We ran r2SCAN+rVV10 on the etch step (*Ge)GeF3 + HF(g) + H2O(g) → *GeH + GeF4(g) + H2O(g) (HF breaking the last Ge-Ge back bond, with H2O as the proton's relay; once the site has reacted with 2 HF) on Ge(111) with a monolayer of H (one on each outermost Ge atom) (lateral cell size: 1.25 nm²) (remark: other bonds change too) and found that its zero-point energy term ΔZPE in the reaction barrier from the adsorbed state is -0.15 eV and its zero-point vibrational energy (ZPVE) contribution to the transition state energy relative to isolated reactants is 0.03 eV.
When the reaction Mg-O-H* + ZnEt2 → Mg-O-ZnEt* + C2H6 (next cycle's ligand exchange; following O-H* + MgCp2 → O-Mg(C5H5)* + CpH and then O-Mg(C5H5)* + H2O → O-Mg(OH)* + CpH; the grafted Mg is bonded to two O and one OH of the surface) on α-cristobalite SiO$_{2}$(101) slab with 4.9 single Si–OH groups per square nanometer of surface (computational cell spanning 1.63 nm^2) is calculated with r2SCAN+rVV10 (remark: other bonds change too; the starting surface has a lower form), the vibrational zero-point contribution to the energy barrier from the adsorbed state is -0.12 eV, the ZPE contribution to the barrier height measured from the separated reactants is -0.02 eV and the reaction zero-point energy change ΔZPE (infinitely separated reactants to infinitely separated products) is 0.09 eV.